First-principles data

RhCoZnAl in F-43m
functional: DFT (LDA)
density of states within about 0.2 eV of the Fermi level: 0.476 states/eV per atom
mean Fermi velocity: 4.619 10⁵ m/s

Au2Ag7Ga2 in C2/m, (010) surface, 4.0 Å film
functional: HSEsol
remark: doubtful
density of states within about 0.2 eV of the Fermi level: 0.316 states/eV per atom

Ti2Pt2In in No. 127, (100) face, 11.0 Å thin film
functional: DFT (PBEsol)
density of states within about 0.2 eV of the Fermi level: 1.073 states/eV per atom

LaGa2Si2 in No. 164, (11-20) face, 12.8 Å thin film
functional: DFT (PBEsol)
density of states within about 0.2 eV of the Fermi level: 0.496 states/eV per atom

Mo2Zn in P-3m1
functional: r2SCAN+D3(BJ)
density of states within about 0.2 eV of the Fermi level: 0.345 states/eV per atom
mean Fermi velocity: 6.059 10⁵ m/s

ScPdCuSn in F-43m, (110) surface, 4.5 Å film
functional: MVS
density of states within about 0.2 eV of the Fermi level: 0.565 states/eV per atom

Ag5In4 in No. 2
functional: r2SCAN+D3(BJ)
density of states within about 0.2 eV of the Fermi level: 0.310 states/eV per atom

Y8Ti, (100) film, about 10 Å thick ({110} on the underlying cubic axes)
functional: DFT (LDA)
density of states within about 0.2 eV of the Fermi level: 1.734 states/eV per atom